With hybrid DFT (HSE06), we obtain for an Al<sub>i</sub> center in α-MoO<sub>3</sub> in Pnma, no. 62 (remark: a lower state may be missing; this method missed its lab check on levels) a zero phonon line (hole capture at charge +2) of 2.20 eV, a relaxation energy (hole capture at charge +2) of 0.67 eV, a mean phonon energy (hole capture at charge +2) of 88 meV, a lower bound on the Huang Rhys factor (hole capture at charge +2) of 7.7, a classical barrier to nonradiative capture (hole capture at charge +2) of 0.86 eV and an emission peak if radiative (hole capture at charge +2) of 1.52 eV.
Calculations on a P<sub>O</sub> center in ZrSiO<sub>4</sub> in I4<sub>1</sub>/amd, no. 141 with r2SCAN with HSE06 band edges (remark: this method missed its lab check on levels) yield a zero phonon line (hole capture at charge -1) of 3.91 eV, a relaxation energy (hole capture at charge -1) of 0.84 eV, a mean phonon energy (hole capture at charge -1) of 73 meV, a lower bound on the Huang Rhys factor (hole capture at charge -1) of 11.4, a classical barrier to nonradiative capture (hole capture at charge -1) of 2.82 eV and an emission width at 300 K (hole capture at charge -1) of 0.62 eV.
With hybrid DFT (HSE06), we obtain for Mn on Al's site in zinc-blende AlP in F-43m (remark: this method missed its lab check on levels) a zero phonon line (electron capture at charge 0) of 1.61 eV, a relaxation energy (electron capture at charge 0) of 0.20 eV, a mean phonon energy (electron capture at charge 0) of 45 meV, a lower bound on the Huang Rhys factor (electron capture at charge 0) of 4.4, a classical barrier to nonradiative capture (electron capture at charge 0) of 2.47 eV and an emission peak if radiative (electron capture at charge 0) of 1.41 eV.
With r2SCAN with HSE06 band edges + a polaron self-interaction correction, we obtain for Be on Y's site in YAG (Y3Al5O12) in Ia-3d (remark: this method missed its lab check on levels) a zero phonon line (electron capture at charge 0) of 4.25 eV, a relaxation energy (electron capture at charge 0) of 1.27 eV, a mean phonon energy (electron capture at charge 0) of 67 meV, a lower bound on the Huang Rhys factor (electron capture at charge 0) of 18.9, a classical barrier to nonradiative capture (electron capture at charge 0) of 1.75 eV and an emission width at 300 K (electron capture at charge 0) of 0.74 eV.
Calculations on a B<sub>Sc</sub> center in ScAl<sub>7</sub>N<sub>8</sub> in Cm, no. 8 (ordered alloy) with r2SCAN with HSE06 band edges + a polaron self-interaction correction yield a zero phonon line (electron capture at charge +1) of 4.27 eV, a relaxation energy (electron capture at charge +1) of 1.25 eV, a mean phonon energy (electron capture at charge +1) of 58 meV, a lower bound on the Huang Rhys factor (electron capture at charge +1) of 21.5, a classical barrier to nonradiative capture (electron capture at charge +1) of 1.82 eV and an emission width at 300 K (electron capture at charge +1) of 0.71 eV.
Calculations on a Nb<sub>Sb</sub> center in α-Sb<sub>2</sub>Te<sub>3</sub> with r2SCAN+rVV10 with HSE06 band edges (remark: an unsure finite-size correction; a charge may not be stable; this method missed its lab check on levels) yield a zero phonon line (electron capture at charge +1) of 0.27 eV, a relaxation energy (electron capture at charge +1) of 0.07 eV and an emission width at 300 K (electron capture at charge +1) of 0.14 eV.
With hybrid DFT (HSE06), we obtain for a Re<sub>Ge</sub> center in cristobalite-like GeSe<sub>2</sub> in I-42d, no. 122 a zero phonon line (electron capture at charge +1) of 1.59 eV, a relaxation energy (electron capture at charge +1) of 0.24 eV, a mean phonon energy (electron capture at charge +1) of 26 meV, a lower bound on the Huang Rhys factor (electron capture at charge +1) of 9.2, a classical barrier to nonradiative capture (electron capture at charge +1) of 1.92 eV and an emission peak if radiative (electron capture at charge +1) of 1.35 eV.
With DD-RSH-CAM, we obtain for a Sn<sub>Mg</sub> center in MgZnSe<sub>2</sub> in P-4m2, no. 115 (ordered alloy) a zero phonon line (hole capture at charge +1) of 2.00 eV, a relaxation energy (hole capture at charge +1) of 0.65 eV, a mean phonon energy (hole capture at charge +1) of 23 meV, a lower bound on the Huang Rhys factor (hole capture at charge +1) of 28.0, a classical barrier to nonradiative capture (hole capture at charge +1) of 0.70 eV and an emission peak if radiative (hole capture at charge +1) of 1.35 eV.
With DD-RSH-CAM, we obtain for Sb on Ti's site in rhombohedral BaTiO3 in R3m (remark: this method missed its lab check on levels) a zero phonon line (hole capture at charge 0) of 3.78 eV, a relaxation energy (hole capture at charge 0) of 1.12 eV, a mean phonon energy (hole capture at charge 0) of 81 meV, a lower bound on the Huang Rhys factor (hole capture at charge 0) of 13.9, a classical barrier to nonradiative capture (hole capture at charge 0) of 1.57 eV and an emission peak if radiative (hole capture at charge 0) of 2.66 eV.
Calculations on a Ni<sub>i</sub> center in zinc-blende CdS with hybrid DFT (HSE06) (remark: a lower state may be missing; this method missed its lab check on levels) yield a zero phonon line (electron capture at charge +2) of 1.35 eV, a relaxation energy (electron capture at charge +2) of 0.49 eV, a mean phonon energy (electron capture at charge +2) of 23 meV, a lower bound on the Huang Rhys factor (electron capture at charge +2) of 21.0, a classical barrier to nonradiative capture (electron capture at charge +2) of 0.38 eV and an emission peak if radiative (electron capture at charge +2) of 0.86 eV.
Calculations on a Ni<sub>i</sub> center in InAl<sub>3</sub>P<sub>4</sub> in P-43m, no. 215 (ordered alloy) with DD-RSH-CAM (remark: a lower state may be missing; this method missed its lab check on levels) yield a zero phonon line (electron capture at charge +2) of 1.71 eV, a relaxation energy (electron capture at charge +2) of 0.17 eV, a mean phonon energy (electron capture at charge +2) of 38 meV, a lower bound on the Huang Rhys factor (electron capture at charge +2) of 4.5, a classical barrier to nonradiative capture (electron capture at charge +2) of 3.47 eV and an emission peak if radiative (electron capture at charge +2) of 1.54 eV.
Calculations on interstitial W in Al7BN8 in Cm (an ordered alloy) with r2SCAN with HSE06 band edges (remark: a lower state may be missing) yield a zero phonon line (electron capture at charge +1) of 2.69 eV, a relaxation energy (electron capture at charge +1) of 0.75 eV, a mean phonon energy (electron capture at charge +1) of 100 meV, a lower bound on the Huang Rhys factor (electron capture at charge +1) of 7.5, a classical barrier to nonradiative capture (electron capture at charge +1) of 1.26 eV and an emission width at 300 K (electron capture at charge +1) of 0.66 eV.